Computed values

According to DFT-PBEsol, the interstitial Cl atom diffusing along the (11-22) twin boundary of WC-prototype TaN (remark: not checked against measurements; the defect's lowest form includes an antisite, and might come apart; some host atoms leave their sites in the lowest form) has a minimum migration barrier over directions, relative to the bulk value of -3.14 eV and a migration barrier in the easiest direction minus the bulk's, plus the segregation energy of -12.21 eV.